With DFT-PBEsol, we obtain for the band of the wag of H bonded to Hf and Si (mixed with the bend of OH bonded to two Hf; the lower in wavenumber of 2 such; one mode per cell) at the reacting site after the step O-H* + SiH3(NSi2H6) → O-SiH3* + disilazane on hydroxylated (-111)-oriented monoclinic HfO2 surface with 2.3 × 10¹⁴ terminal and 2.3 × 10¹⁴ bridging OH per cm² (A_cell = 1.3 nm²) (remark: not checked against measurements; the product may have lower forms) an infrared intensity (per cell, field normal to the surface) of 0.6 km/mol. Calculations on a recoiling Sb atom in AlSb (space group F-43m, no. 216) (primary knock-on atom with 4 bonds to Al, directed along [0.32 -0.48 1], 26° from head-on with a bonded neighbor, aimed 1.2 Å wide of the Al atom 2.4 Å ahead, 144-atom system at 0 K) with r2SCAN molecular dynamics (remark: not checked against measurements) yield an energy stored in the relaxed damage (after a recoil of 14.3 eV) of 4.64 eV. Calculations on Rh migration by the vacancy mechanism in V2N (space group P-31m) (on V's site, paired with a vacancy of V, rich limits set by the pure elements or spontaneous vacancies, ignoring other compounds) with optB86b-vdW on r2SCAN geometries (remark: the same calculation in r2SCAN missed its lab check; diffusion in real samples may be far faster) yield an activation energy of diffusion with equilibrium vacancies (V-rich) of 5.11 eV and an activation energy of diffusion with equilibrium vacancies (N-rich) of 3.47 eV. With DFT-r2SCAN, we obtain for O grain-boundary diffusion in the (11-23)[1-100] symmetric tilt GB of HCP Ru (remark: this method missed its lab check) a migration barrier of the interstitial O (along [1-100]) of 0.68 eV and a migration barrier of the interstitial O (along [11-2-2]) of 0.93 eV. Calculations on the surface reaction MoBr2_ad → MoBr_ad + Br_ad on Si-terminated MoSi2(112) (tetragonal phase) in the presence of 12.1 coadsorbed O per nm² (lateral cell area: 1.24 nm²) with rev-vdW-DF2 (remark: this method puts whole depositions too far uphill; the surface itself rearranges; a bond is so stretched that an adsorbate may be little more than its pieces; the layer rearranges into a higher form than its reference, and a lower one may exist; the layer has a lower arrangement that the search missed; may include a further rebuilding of the surface) yield a reaction energy (each species adsorbed separately) of -0.28 eV. Calculations on the band of the antisymmetric Si-O stretch of O bonded to Mg and two Si (mixed with the bend of OH bonded to Si; 2 modes per cell) at the reacting site before the step Mg-O-H* + Hf(NMe2)4 → Mg-O-Hf(NMe2)3* + HNMe2 (earlier: MgCp2 binds at O-H and loses Cp as CpH, then H2O replaces the grafted group's Cp with OH, releasing CpH) on OH-terminated α-cristobalite SiO2(101) with 4.9 single Si-OH groups per nm² (A_cell = 1.6 nm²) with rev-vdW-DF2 (remark: other bonds also changed, which the equation doesn't show) yield a mean length of the stretching bonds of 1.672 Å. Calculations on the (Mg(Si)–C(i)) defect complex in 4H-SiC (4H polytype, charge -1, Cs symmetry, local vibrational mode: the only one, mainly a stretch of C-C) with RPBE at r2SCAN's lattice yield a harmonic wavenumber of 1771 cm-1. With DFT-HSE06, we obtain for vanadium (V, which isn't a vacancy) on Zr's site in monoclinic ZrO2 (space group P21/c) (net spin 0 μB at charge +1 and 1 μB at charge 0) (remark: the host also self-traps holes; such energies were too low in their lab check) a vertical emission energy if radiative (hole capture at charge 0) of 0.74 eV and a vertical photoionization energy (hole release from charge +1) of 3.06 eV. With DD-PBE0 on HSE06 geometries, we obtain for F on O's site next to a vacancy of O in hexagonal La2O3 (space group P-3m1) (charge -1, spin 1, on the O site with 6 La at a mean 2.73 Å and the O site with 4 La at a mean 2.39 Å, about Cs symmetry, nucleus: La with 6 O at 2.41 to 3.04 Å, with the most spin) a net spin on the atom (in its Voronoi cell) of 0.464 electrons. With DFT-r2SCAN, we obtain for an O atom (bonded to 3 Ga; 3.84 Å from the defect) at an O vacancy (charge +2; the missing O was bonded to 1 In and 2 Ga; nearest metals Ga at 2.4 Å, Ga at 2.6 Å, In at 2.6 Å, In at 3.0 Å and Ga at 3.1 Å) in amorphous oxide of In and Ga in the atomic ratio 1:5 (remark: not checked against measurements; a learned potential made the glass; includes a lasting rearrangement of the glass; without the cell's charged background, about 0.2 eV higher per unit of positive charge; with the core hole its sign may differ) an initial-state O 1s binding-energy shift (relative to its element's mean in the defect-free film) of -0.19 eV and an initial-state O 1s binding-energy shift (relative to the same atom without the defect) of 0.21 eV. Calculations on Ni(Ga) in GaN (charge state -1, 2 unpaired electrons) with DFT-PBEsol (remark: from a small supercell, whose images affect the defect strongly; sensitive to a small gap between the defect's levels; one k-point may split these falsely by several percent) yield an on-site force constant of Ni (softest direction) of 8.8 eV/Å², an on-site force constant of Ni (intermediate direction) of 9.5 eV/Å² and an on-site force constant of Ni (stiffest direction) of 11.4 eV/Å². Calculations on a Cl atom (bonded to W, and to Ti of the surface; Cl-W 2.56 Å, Cl-surface Ti 2.45 Å) of intact adsorbed WOCl4 on bare TiN (100) substrate (surface coverage 0.86 nm⁻²) with r2SCAN ΔSCF on r2SCAN+rVV10 geometries (remark: not checked against measurements) yield a core-level Cl 2p3/2 binding-energy shift (relative to Cl bonded to W in gaseous WOCl4, after adding the adsorbate-free surface's work function) of -4.49 eV, an initial-state part of the Cl 2p3/2 shift (relative to Cl bonded to W in gaseous WOCl4, after adding the adsorbate-free surface's work function) of -2.50 eV and a final-state (screening) part of the Cl 2p3/2 shift (relative to Cl bonded to W in gaseous WOCl4, after adding the adsorbate-free surface's work function) of -1.99 eV. Calculations on AlClI on the Al-terminated (110) surface of D0₂₃ ZrAl3 with optB88-vdW//rev-vdW-DF2 (remark: the same calculation in rev-vdW-DF2 missed its lab check) yield a formation energy (against Al(s), HCl(g), HI(g) and H2(g)) of -3.64 eV. Calculations on the (Mg(B)–H(i)) defect complex in h-BN (space group P6_3/mmc, no. 194) (at the measured lattice, charge -1, spin 1/2, about Cs symmetry, nucleus: N with 3 B at 1.44 to 1.49 Å, 4.17 Å from the atom with the most spin, mean of 2 alike) with r2SCAN on HSE06 geometries (remark: this charge is never the stable one) yield a quadrupole coupling eQVzz/h of ¹⁴N of 0.44 MHz and a net spin on the atom (in its Voronoi cell) of 0.002 electrons. Calculations on a V_O–H complex near the Ge(001)/HfO2 interface (0.4 Å into amorphous HfO2 from interface 1, the upper Ge(001) face against HfO2) with HISS (remark: one site in one model; a nearby site is lower; a lower state of another sort isn't counted; includes a wider rearrangement of the stack; a lower structure may be missing; a broken-symmetry spin state; not checked against measurements) yield a binding energy (positive if bound) relative to a free H atom (charge +2 before and after) of 4.06 eV. Calculations on an O vacancy (charge +1; the missing O was bonded to 1 Ga and 3 Zn; nearest metals Zn at 2.1 Å, Zn at 2.2 Å, Zn at 2.5 Å, Ga at 2.5 Å and Ga at 3.1 Å) in amorphous In-Ga-Zn oxide (In:Ga:Zn = 1:3:6) with DFT-HSE06 (remark: not checked against measurements; a learned potential made the glass) yield an energy relative to the mean of the two neighbouring charge states (positive if this form is never stable) of 1.43 eV.